Simulation summary

With r2SCAN+U, we obtain for LiCoPO4 (Pnma) a mass density of 3.77 g/cm³ and an E_compound − E_competing phases of -4 meV atom⁻¹.
With r²SCAN, we obtain for Mg1 Mn1 Pd2 Te2 (P-4m2) a mass density of 7.14 g/cm³, a cohesive energy (E_coh) of 3.55 eV atom⁻¹ and a DOS at EF of 0.03 per eV per atom.
With r²SCAN, we obtain for Cs4 Fe3 O8 Ru1 (P-4) a mass density of 5.09 g/cm³, an E_compound − E_competing phases of 95 meV atom⁻¹ and a cohesive energy (E_coh) of 4.43 eV atom⁻¹.
Calculations on B1 K1 O4 Si1 (Cm) with r²SCAN yield a mass density of 2.86 g/cm³, an E_compound − E_competing phases of 8 meV atom⁻¹ and a cohesive energy (E_coh) of 6.03 eV atom⁻¹.
Calculations on Sn (I4/mmm) with r²SCAN yield a mass density of 5.26 g/cm³, a cohesive energy (E_coh) of 3.18 eV atom⁻¹ and a DOS at EF of 0.025 per eV per atom. In experiments on Sn (I41/amd), the cohesive energy is 303 kJ/mol, or 3.14 eV per atom (atomisation enthalpy). In experiments on Sn (β (white, body-centred tetragonal), I41/amd), the density is 7.29 g/cm³.
With r2SCAN+U, we obtain for Mg2Mn3Fe7O16 (Cm) a mass density of 4.67 g/cm³ and an E_compound − E_competing phases of 47 meV atom⁻¹.
Calculations on Ni3Bi2Se2 (C2/m) with GGA-PBE yield a mass density of 8.97 g/cm³, an E_compound − E_competing phases of -32 meV atom⁻¹, a cohesive energy (E_coh) of 3.74 eV atom⁻¹ and a DOS at EF of 0.38 per eV per atom. Experiment gives it a density of 9.21 g/cm³ (Bi2Ni3S2 type (parkerite), single crystal, X-ray density, X-ray diffraction).
With r2SCAN+U, we obtain for double perovskite Sr2NiWO6 (I4/m) a mass density of 6.94 g/cm³ and an E_compound − E_competing phases of -33 meV atom⁻¹. In experiments on Sr2NiWO6 (tetragonal double perovskite, I4/m), the density is 6.97 g/cm³ (powder, nanostructure, 292 K, X-ray density, nanocrystalline, 49 nm crystallites, XRD Rietveld refinement).
Calculations on Ni3 P1 Si1 Sn1 (Cmc2_1) with r²SCAN yield a mass density of 7.16 g/cm³, an E_compound − E_competing phases of 33 meV atom⁻¹, a cohesive energy (E_coh) of 4.61 eV atom⁻¹ and a DOS at EF of 0.28 per eV per atom.
Calculations on BaTa2O6 (Fm-3m) with r²SCAN yield a mass density of 7.78 g/cm³ and an E_compound − E_competing phases of 76 meV atom⁻¹. In experiments on BaTa2O6 (hexagonal, P6/mmm), the density is 7.65 g/cm³ (experimental density).
Calculations on EuS (Pm-3m) with r²SCAN yield a mass density of 6.65 g/cm³, an E_compound − E_competing phases of 334 meV atom⁻¹, a cohesive energy (E_coh) of 4.69 eV atom⁻¹ and a DOS at EF of 0.26 per eV per atom. Experiment gives EuS (Fm-3m) a cohesive energy of 204.8 kcal/mol (298 K). Experiment gives EuS (cubic, Fm-3m) a density of 5.75 g/cm³ (theoretical density).
With r2SCAN+rVV10, we obtain for terlinguaite (Hg2OCl) a mass density of 9.28 g/cm³, an E_compound − E_competing phases of -7 meV atom⁻¹ and a cohesive energy (E_coh) of 2.01 eV atom⁻¹. Experiment gives it a density of 9.31 g/cm³ (terlinguaite, X-ray).
Calculations on As2 Ce2 Pt1 (P6_3/mmc) with r²SCAN yield a mass density of 8.46 g/cm³, an E_compound − E_competing phases of 10 meV atom⁻¹, a cohesive energy (E_coh) of 5.40 eV atom⁻¹ and a DOS at EF of 0.26 per eV per atom.
With r²SCAN, we obtain for Ac1 P1 S3 Th1 (P2_1/m) a mass density of 6.88 g/cm³, an E_compound − E_competing phases of 70 meV atom⁻¹ and a cohesive energy (E_coh) of 5.68 eV atom⁻¹.
With GGA-PBE, we obtain for B2 O8 V3 (R3m) a mass density of 4.59 g/cm³, an E_compound − E_competing phases of 107 meV atom⁻¹, a cohesive energy (E_coh) of 6.36 eV atom⁻¹ and a DOS at EF of 0.31 per eV per atom.
With GGA-PBE, we obtain for S1 Sb1 Sc2 (R-3m) a mass density of 4.74 g/cm³, an E_compound − E_competing phases of 45 meV atom⁻¹, a cohesive energy (E_coh) of 4.87 eV atom⁻¹ and a DOS at EF of 0.50 per eV per atom.